Simulation summary

crystal	case	method	remark	principal ¹²⁵Te hyperfine value (smallest in size) [MHz]	principal ¹²⁵Te hyperfine value (middle in size) [MHz]	principal ¹²⁵Te hyperfine value (largest in size) [MHz]
monoclinic hafnium oxide	Te<sub>O</sub> center, charge +1, spin 1/2, on the O site with 3 Hf at a mean 2.08 Å, about C1 symmetry, nucleus: Te with 2 O at 2.43 to 2.63 Å and 4 Hf at 2.58 to 2.93 Å, part of the defect and with the most spin	HSE	this charge is never the stable one; the isotropic part lacks core polarization; in a test radical the isotropic part was over 25% off the all-electron value	651	675	-1567